According to r2SCAN meta-GGA, ordered RbIn0.5Ga0.5F3 (R-3) has a Ga 4s electron count per atom (filled states) of 0.4, a gallium 4s band centre (filled states only, valence band top at zero) of -7.36 eV, a Ga 4p electron count per atom (filled states) of 0.6, a gallium 4p band centre (filled states only, valence band top at zero) of -5.36 eV, a F 2p electron count per atom (filled states) of 5.6 and a fluorine 2p band centre (filled states only, valence band top at zero) of -3.99 eV.
At the r2SCAN meta-GGA level, Ni4CuGe (C2/m) shows a Ni 3d electron count per atom (filled states) of 8.9, an E_F-referenced center of mass of the occupied Ni 3d partial DOS of -1.76 eV, a Cu 3d electron count per atom (filled states) of 9.7, an E_F-referenced center of mass of the occupied Cu 3d partial DOS of -3.32 eV, a Ge 4s electron count per atom (filled states) of 1.5 and an E_F-referenced center of mass of the occupied Ge 4s partial DOS of -10.02 eV.
According to r2SCAN meta-GGA, In3AgPt2Y2La (Amm2) has a Pt 5d electron count per atom (filled states) of 9.0, an E_F-referenced center of mass of the occupied Pt 5d partial DOS of -3.29 eV, an Ag 4d electron count per atom (filled states) of 9.7, an E_F-referenced center of mass of the occupied Ag 4d partial DOS of -5.56 eV, an In 5s electron count per atom (filled states) of 1.2 and an E_F-referenced center of mass of the occupied In 5s partial DOS of -5.79 eV.
According to r2SCAN meta-GGA, AlZnZrHf (I-4m2) has an Al 3p electron count per atom (filled states) of 2.6 and an E_F-referenced center of mass of the occupied Al 3p partial DOS of -2.63 eV.
According to r2SCAN+U, Al2MnCoBa2F14 (C2/c) has an Al 3p electron count per atom (filled states) of 0.5, an aluminum 3p band centre (filled states only, valence band top at zero) of -5.35 eV, a F 2p electron count per atom (filled states) of 5.7 and a fluorine 2p band centre (filled states only, valence band top at zero) of -3.96 eV.
According to r2SCAN meta-GGA, In4Ti8CN3 (P-3m1) has a Ti 3d electron count per atom (filled states) of 2.7, an E_F-referenced center of mass of the occupied Ti 3d partial DOS of -2.50 eV, an In 5s electron count per atom (filled states) of 1.1, an E_F-referenced center of mass of the occupied In 5s partial DOS of -5.89 eV, an In 5p electron count per atom (filled states) of 2.3 and an E_F-referenced center of mass of the occupied In 5p partial DOS of -3.22 eV.
At the r2SCAN meta-GGA level, La2SiO4Se (Pbcm) shows an O 2p electron count per atom (filled states) of 4.9, an oxygen 2p band centre (filled states only, valence band top at zero) of -4.52 eV, a Se 4p electron count per atom (filled states) of 4.7 and a selenium 4p band centre (filled states only, valence band top at zero) of -1.30 eV.
According to r2SCAN+rVV10, C8H7Br3N2O3 (P-1) has a N 2p electron count per atom (filled states) of 3.5, a nitrogen 2p band centre (filled states only, valence band top at zero) of -5.88 eV, a Br 4p electron count per atom (filled states) of 5.0 and a bromine 4p band centre (filled states only, valence band top at zero) of -3.21 eV.
At the r2SCAN+rVV10 level, HfSc4Sb5 (Immm) shows a Sc 3d electron count per atom (filled states) of 1.8, an E_F-referenced center of mass of the occupied Sc 3d partial DOS of -2.51 eV, a Hf 5d electron count per atom (filled states) of 3.0, a Sb 5s electron count per atom (filled states) of 1.6, an E_F-referenced center of mass of the occupied Sb 5s partial DOS of -9.82 eV and a Sb 5p electron count per atom (filled states) of 4.0.
According to r2SCAN+rVV10, MgTl3Na3I8 (R-3m) has a Tl 6s electron count per atom (filled states) of 2.0, a thallium 6s band centre (filled states only, valence band top at zero) of -4.17 eV, a Tl 6p electron count per atom (filled states) of 0.9, an I 5p electron count per atom (filled states) of 5.5 and an iodine 5p band centre (filled states only, valence band top at zero) of -1.75 eV.
According to r2SCAN meta-GGA, SnPdRhSc (F-43m) has a Sn 5s electron count per atom (filled states) of 1.3, an E_F-referenced center of mass of the occupied Sn 5s partial DOS of -8.50 eV, a Sn 5p electron count per atom (filled states) of 2.9 and an E_F-referenced center of mass of the occupied Sn 5p partial DOS of -3.75 eV.
At the r2SCAN+rVV10 level, BaSrCuS3 (Cmcm) shows a Ba 5p electron count per atom (filled states) of 6.0, an E_F-referenced center of mass of the occupied Ba 5p partial DOS of -12.12 eV, a Cu 3d electron count per atom (filled states) of 9.6, an E_F-referenced center of mass of the occupied Cu 3d partial DOS of -2.34 eV, a S 3p electron count per atom (filled states) of 5.2 and an E_F-referenced center of mass of the occupied S 3p partial DOS of -1.93 eV.
At the r2SCAN meta-GGA level, Au4MgY5 (P4/mmm) shows an Y 4d electron count per atom (filled states) of 2.2, an E_F-referenced center of mass of the occupied Y 4d partial DOS of -2.28 eV, an Au 5d electron count per atom (filled states) of 9.6 and an E_F-referenced center of mass of the occupied Au 5d partial DOS of -5.05 eV.
According to r2SCAN+U, layered LiFeSO5H has a Fe 3d electron count per atom (filled states) of 6.2, an iron 3d band centre (filled states only, valence band top at zero) of -3.18 eV, a H 1s electron count per atom (filled states) of 0.3, a hydrogen 1s band centre (filled states only, valence band top at zero) of -7.39 eV, a S 3p electron count per atom (filled states) of 1.2 and a sulfur 3p band centre (filled states only, valence band top at zero) of -8.19 eV.
According to r2SCAN+rVV10, Ag2SbCl8 (C2/m) has an Ag 4d electron count per atom (filled states) of 9.7, an E_F-referenced center of mass of the occupied Ag 4d partial DOS of -2.83 eV, a Sb 5s electron count per atom (filled states) of 1.3, an E_F-referenced center of mass of the occupied Sb 5s partial DOS of -11.22 eV, a Sb 5p electron count per atom (filled states) of 2.1 and a Cl 3p electron count per atom (filled states) of 5.4.
At the r2SCAN meta-GGA level, AgDySe2 (P212121) shows an Ag 4d electron count per atom (filled states) of 9.8, a silver 4d band centre (filled states only, valence band top at zero) of -3.58 eV, a Dy 5d electron count per atom (filled states) of 1.8, a Se 4p electron count per atom (filled states) of 4.8 and a selenium 4p band centre (filled states only, valence band top at zero) of -2.68 eV.
At the r2SCAN meta-GGA level, Au7PtPd4 (P-3m1) shows a Pd 4d electron count per atom (filled states) of 9.4, an E_F-referenced center of mass of the occupied Pd 4d partial DOS of -2.09 eV, a Pt 5d electron count per atom (filled states) of 9.0, an E_F-referenced center of mass of the occupied Pt 5d partial DOS of -2.66 eV, an Au 5d electron count per atom (filled states) of 9.7 and an E_F-referenced center of mass of the occupied Au 5d partial DOS of -4.12 eV.
According to r2SCAN meta-GGA, CuIrMg4La2 (Amm2) has a Cu 3d electron count per atom (filled states) of 9.8 and an E_F-referenced center of mass of the occupied Cu 3d partial DOS of -3.27 eV.
According to r2SCAN meta-GGA, NpThNa2N4 (P2/m) has a Np 5f electron count per atom (filled states) of 3.8, a neptunium 5f band centre (filled states only, valence band top at zero) of -1.27 eV, a N 2p electron count per atom (filled states) of 3.9 and a nitrogen 2p band centre (filled states only, valence band top at zero) of -2.05 eV.
At the r2SCAN meta-GGA level, In3Au2Y (Pmc21) shows an In 5p electron count per atom (filled states) of 2.2 and an E_F-referenced center of mass of the occupied In 5p partial DOS of -3.52 eV.
According to r2SCAN meta-GGA, Fe2YB2C (I4/mmm) has an Y 4d electron count per atom (filled states) of 1.9, an E_F-referenced center of mass of the occupied Y 4d partial DOS of -3.50 eV, a Fe 3d electron count per atom (filled states) of 6.7, an E_F-referenced center of mass of the occupied Fe 3d partial DOS of -2.34 eV, a B 2p electron count per atom (filled states) of 2.6 and an E_F-referenced center of mass of the occupied B 2p partial DOS of -4.08 eV.
According to r2SCAN meta-GGA, AlCu14Pd (Amm2) has a Pd 4d electron count per atom (filled states) of 9.4, an E_F-referenced center of mass of the occupied Pd 4d partial DOS of -3.73 eV, a Cu 3d electron count per atom (filled states) of 9.8, an E_F-referenced center of mass of the occupied Cu 3d partial DOS of -3.03 eV, an Al 3p electron count per atom (filled states) of 2.7 and an E_F-referenced center of mass of the occupied Al 3p partial DOS of -4.26 eV.
At the r2SCAN+U level, Rb2NaMnO4 (P21/m) shows a Rb 4p electron count per atom (filled states) of 6.0, a rubidium 4p band centre (filled states only, valence band top at zero) of -10.31 eV, a Mn 3d electron count per atom (filled states) of 4.8, a manganese 3d band centre (filled states only, valence band top at zero) of -4.28 eV, an O 2p electron count per atom (filled states) of 5.0 and an oxygen 2p band centre (filled states only, valence band top at zero) of -2.76 eV.
According to r2SCAN meta-GGA, TmRhB4 (Pbam) has a Tm 5d electron count per atom (filled states) of 2.0, an E_F-referenced center of mass of the occupied Tm 5d partial DOS of -4.65 eV, a Rh 4d electron count per atom (filled states) of 7.9, an E_F-referenced center of mass of the occupied Rh 4d partial DOS of -4.02 eV, a B 2p electron count per atom (filled states) of 2.5 and an E_F-referenced center of mass of the occupied B 2p partial DOS of -4.99 eV.
At the r2SCAN meta-GGA level, InCu6Mg (Amm2) shows a Cu 3d electron count per atom (filled states) of 9.8, an E_F-referenced center of mass of the occupied Cu 3d partial DOS of -3.25 eV, an In 5s electron count per atom (filled states) of 1.3, an E_F-referenced center of mass of the occupied In 5s partial DOS of -6.76 eV, an In 5p electron count per atom (filled states) of 3.1 and an E_F-referenced center of mass of the occupied In 5p partial DOS of -3.81 eV.
At the r2SCAN+rVV10 level, Hf4PTe5 (C2/m) shows a Te 5p electron count per atom (filled states) of 4.4 and an E_F-referenced center of mass of the occupied Te 5p partial DOS of -2.99 eV.
According to r2SCAN+rVV10, NpCuTlSe3 (Cmcm) has a Tl 6s electron count per atom (filled states) of 1.9, a thallium 6s band centre (filled states only, valence band top at zero) of -4.42 eV, a Tl 6p electron count per atom (filled states) of 0.9, a Cu 3d electron count per atom (filled states) of 9.7, a copper 3d band centre (filled states only, valence band top at zero) of -1.98 eV and a Np 6d electron count per atom (filled states) of 2.4.
At the r2SCAN meta-GGA level, InPd2Y2 (Cmmm) shows an Y 4d electron count per atom (filled states) of 1.9, an E_F-referenced center of mass of the occupied Y 4d partial DOS of -2.39 eV, a Pd 4d electron count per atom (filled states) of 9.3, an E_F-referenced center of mass of the occupied Pd 4d partial DOS of -3.42 eV, an In 5s electron count per atom (filled states) of 1.2 and an E_F-referenced center of mass of the occupied In 5s partial DOS of -5.69 eV.
At the r2SCAN meta-GGA level, GaZn2Ag3 (Cmcm) shows an Ag 4d electron count per atom (filled states) of 9.8, an E_F-referenced center of mass of the occupied Ag 4d partial DOS of -5.34 eV, a Zn 3d electron count per atom (filled states) of 10, an E_F-referenced center of mass of the occupied Zn 3d partial DOS of -8.01 eV, a Ga 4s electron count per atom (filled states) of 1.5 and an E_F-referenced center of mass of the occupied Ga 4s partial DOS of -6.75 eV.
At the r2SCAN meta-GGA level, Au5Zr3 (P4/mmm) shows a Zr 4d electron count per atom (filled states) of 3.1, an E_F-referenced center of mass of the occupied Zr 4d partial DOS of -2.72 eV, an Au 5d electron count per atom (filled states) of 9.5 and an E_F-referenced center of mass of the occupied Au 5d partial DOS of -5.32 eV.
According to r2SCAN meta-GGA, PdNiLa (P-6m2) has a La 5d electron count per atom (filled states) of 2.1, an E_F-referenced center of mass of the occupied La 5d partial DOS of -2.53 eV, a La 4f electron count per atom (filled states) of 0.2, an E_F-referenced center of mass of the occupied La 4f partial DOS of -2.07 eV, a Ni 3d electron count per atom (filled states) of 8.9 and an E_F-referenced center of mass of the occupied Ni 3d partial DOS of -1.59 eV.
At the r2SCAN meta-GGA level, ZnIrHfSc (F-43m) shows a Sc 3d electron count per atom (filled states) of 2.0, an E_F-referenced center of mass of the occupied Sc 3d partial DOS of -2.58 eV, a Hf 5d electron count per atom (filled states) of 3.3, an E_F-referenced center of mass of the occupied Hf 5d partial DOS of -2.67 eV, an Ir 5d electron count per atom (filled states) of 8.0 and an E_F-referenced center of mass of the occupied Ir 5d partial DOS of -3.30 eV.